WMgCa$_{2}$N$_{4}$ [Pmn2$_{1}$, no. 31]
functional: DFT-PBEsol
formation energy from the elements: -1.06 eV atom⁻¹